Calculated properties

Compound & Space group & System & Method & Remark & Result \\
\hline
Mg3Sb2P4 & P-43m & neutral missing Mg atom, supercell of 36 atoms & PBEsol & - & mean density of states in a window of roughly ±0.4 eV centred on E_F 0.285 states/eV per atom \\
Sc4Ir7Si6 & Im-3m & - & LAK & - & mean density of states in a window of roughly ±0.4 eV centred on E_F 0.398 states/eV per atom \\
NiPd & P-3m1 & Cu substituting for Pd (next to 3 Ni and 9 Pd), 16.7% Cu-doped & PBEsol & - & mean density of states in a window of roughly ±0.4 eV centred on E_F 1.440 states/eV per atom; spin polarization near E_F -49.93 %; total magnetization of the cell 4.913 Bohr magnetons; maximum local spin moment 0.811 Bohr magnetons \\
CaCuO2 & P4/mmm & - & PBEsol & - & mean density of states in a window of roughly ±0.4 eV centred on E_F 0.178 states/eV per atom \\
WVS4 & P-6m2 & neutral vanadium-on-W antisite, supercell of 24 atoms & PBE+D3(BJ) & - & mean density of states in a window of roughly ±0.4 eV centred on E_F 0.407 states/eV per atom; spin polarization near E_F -16.23 %; total magnetization of the cell 3.142 Bohr magnetons; maximum local spin moment 0.648 Bohr magnetons \\
Ba3Al2Si2 & Immm & - & PBE & - & mean density of states in a window of roughly ±0.4 eV centred on E_F 0.466 states/eV per atom \\
half-Heusler MgAuSn & F-43m & neutral missing Sn atom, supercell of 24 atoms & r2SCAN+rVV10 & doubtful & mean density of states in a window of roughly ±0.4 eV centred on E_F 0.334 states/eV per atom \\
La2NP & R-3m & Ca substituting for La, 1-in-14 replacement & WC & - & mean density of states in a window of roughly ±0.4 eV centred on E_F 0.261 states/eV per atom \\